| Crystal | Space group | Case | Theory | Remark | Surface energy per unit area [J m⁻²] |
|---|---|---|---|---|---|
| PtPd2Ge4 | R-3m | (11-20) surface, 9.8 Å film | HSE06 | doubtful: it includes the strain energy of another functional's geometry | 0.97 |